Computed values

Q: What does r2SCAN+U+rVV10 give for FeRhO2(SO4) (space group P2/c)?
A: The largest atom-resolved magnetic moment is 3.96 Bohr magnetons, the magnetisation μ_0M is 0.00 T, the abs(P(E_F)) is 0.00 % and the energy by which FM order is favored over the best competing order is -132 meV per magnetic atom.

Task: estimate the DFT-r2SCAN result for Co3Pd3GeSi2 (space group P-62m).
Answer: V/N 13.0 A^3/atom

Q: What does DFT-HSE06 give for orthorhombic Ca2Si?
A: The calculated minimum direct band gap is 0.67 eV.
Experimentally, it has a band gap of 0.9 eV (298 K).

Q: What does DFT-r2SCAN give for TiMo2N4 (space group Cm)?
A: The magnetic moment per atom is 0.00 μB per atom.